[r²SCAN] cubic Ta3Mo12Co (Pm-3m): volume = 15.8 Å3/atom
[r²SCAN] tetragonal Hf2TiVAs2 (P-4m2): ρ = 10.06 g/cm3, decomposition energy (negative if stable) = 1 meV atom⁻¹, cohesion energy = 5.58 eV per atom, total DOS at the Fermi energy = 0.47 per eV per atom
[r²SCAN] tetragonal Ti5Sn2Si (I4/mcm): total magnetic moment per atom = 0.00 μ_B/atom
[r2SCAN+rVV10] cubic NdPd3H4 (Fm-3m): volume = 11.2 Å3/atom